compound  case  theory  remark  result
Rh(111) slab, initially bare, with H surface coverage of 4.0 atoms per square nanometre  reaction 1/2 H2(g) → H(surface), 0.75 nm² cell  r²SCAN+rVV10  this method missed its lab check; r2SCAN+rVV10's magnetism here may be an artefact  integral reaction energy at this coverage, averaged from zero coverage -0.62 eV; incremental reaction energy, averaged from 1.3 per nm² up to this coverage -0.62 eV
clean (101) surface of anatase TiO2 with 0.9 O nm⁻² exchanged for Cl at a ratio of 2 Cl per O  reaction O(surface) + Cl2(g) → 2 Cl(surface) + 1/2 O2(g), 1.16 nm² cell  HSE06//r²SCAN+rVV10  not checked against measurements  integral reaction energy at this coverage, averaged from zero coverage -0.06 eV